NaAuPbTe2 in P-1, Sr substituting for Pb, 1 in 6 by TM (remark: doubtful: it includes the strain energy of another functional's geometry) => ΔE_sub -2.78 eV
V in Im-3m, Zn substituting for V, 1 in 32 by PET-OMat-S (machine-learned potential) => ΔE_sub 0.21 eV
CdZn3Si2O8 in No. 44, Ge_Si, 1/4 substitution by GGA-PBEsol => ΔE_sub 2.69 eV
rhombohedral Ba2BiTaO6, Pb_Bi, 1/4 substitution by DFT-LDA (remark: doubtful: it includes the strain energy of another functional's geometry) => ΔE_sub 0.83 eV
Ca2GeS4 in No. 4, As_S (site 3 of 4), 1/16 substitution by MACE-MPA-0 (machine-learned potential) => ΔE_sub 1.83 eV
tetragonal silver indium selenide, Ga_In, 1/10 substitution by BEEF-vdW => ΔE_sub -0.12 eV
MgPd2Cu in No. 12, Co_Cu, 1/8 substitution by HSE => ΔE_sub -0.10 eV
Hf2Ge in No. 140, Au_Ge, 1/8 substitution by DFT-LDA (remark: doubtful: it includes the strain energy of another functional's geometry) => ΔE_sub 1.53 eV
Cu3Al in Pmmn, Bi substituting for Al, 1 in 8 by HSE => ΔE_sub 1.70 eV
V6MnIn in No. 200, Zn_Mn, 1/4 substitution by GGA-PBEsol => ΔE_sub 0.38 eV
MgIn2SnAs4 in No. 121, Ge_In, 1/10 substitution by BEEF-vdW => ΔE_sub 0.93 eV
hexagonal BTO, Sc_Ti (site 1 of 2), 1/6 substitution by GGA-PBEsol (remark: doubtful: the cell's symmetry or starting geometry may have kept it from a lower structure) => ΔE_sub 1.27 eV
calcium ruthenium trioxide in No. 182, Y_Ca, 1/6 substitution by TPSS (remark: doubtful: it includes the strain energy of another functional's geometry) => ΔE_sub -1.84 eV
MgY2Te4 in I41/amd, Bi substituting for Te, 1 in 16 by GGA-PBEsol => ΔE_sub 2.29 eV
ZrIr2Zn in No. 225, Ru_Ir, 1/16 substitution by DFT-LDA (remark: doubtful: it includes the strain energy of another functional's geometry) => ΔE_sub 0.45 eV
MgAu5As in No. 123, Ni_Au (10-fold site), 1/20 substitution by GGA-PBEsol => ΔE_sub 0.08 eV
PbCdSn2Se4 in No. 10, I_Se (next to 1 Cd, 2 Pb and 3 Sn), 1/16 substitution by r²SCAN (remark: doubtful: the cells may differ in a second way, such as a distortion that only some of them made, so their differences needn't come from the stated change) => ΔE_sub 0.66 eV
SrAl4O7 in C2/c, Rb substituting for Sr, 1 in 4 by r²SCAN => ΔE_sub 5.54 eV
YGaAl2 in P4/mmm, Zn substituting for Al, 1 in 16 by PET-MAD-S 1.6 (machine-learned potential) => ΔE_sub 0.06 eV
L12 Fe3Pt in Pm-3m, As substituting for Fe, 1 in 24 by MACE-MPA-0 (machine-learned potential) => ΔE_sub 0.09 eV
Co3Ag in P-6m2, Mg substituting for Ag, 1 in 9 by r²SCAN+rVV10 (remark: doubtful: it includes the strain energy of another functional's geometry) => ΔE_sub -0.85 eV
Cd2Zn2SSe3 in No. 38, Ga_Cd, 1/8 substitution by r²SCAN => ΔE_sub 1.23 eV
niobium diselenide in No. 187, Si_Se (site 4 of 4), 1/24 substitution by r²SCAN+D3(BJ) => ΔE_sub 2.80 eV
SnGe2Si4 in No. 5, Al_Si (site 2 of 8), 1/16 substitution by r²SCAN => ΔE_sub 0.29 eV